1. YNb2B6(10-10) slab in P6/mmm, 4.7 Å thick film: HSE06 (remark: doubtful: it includes the strain energy of another functional's geometry) surface energy 4.12 J/m2
2. La2In(001) slab in Pnma, 9.8 Å thick film: PBEsol surface energy 1.00 J/m2